Computed values

DyPtF7 (No. 14) was studied in r²SCAN, where its Pt–F nearest-neighbor distance equals 1.93 Å and its Dy–F nearest-neighbor distance equals 2.16 Å.

PbY2O2 (No. 139) was studied in r²SCAN, where its Y–O nearest-neighbor distance equals 2.21 Å and its Pb–Y nearest-neighbor distance equals 3.63 Å.

BaMg6Sn6 (No. 71) was studied in r²SCAN, where its distance between nearest tin atoms equals 2.86 Å, its Mg–Sn nearest-neighbor distance equals 2.96 Å and its Ba–Sn nearest-neighbor distance equals 3.35 Å.

Cs2KCd2Cl7 (No. 139) was studied in r2SCAN+rVV10, where its Cd–Cl nearest-neighbor distance equals 2.57 Å, its Cs–Cl nearest-neighbor distance equals 3.44 Å and its K–Cl nearest-neighbor distance equals 3.56 Å.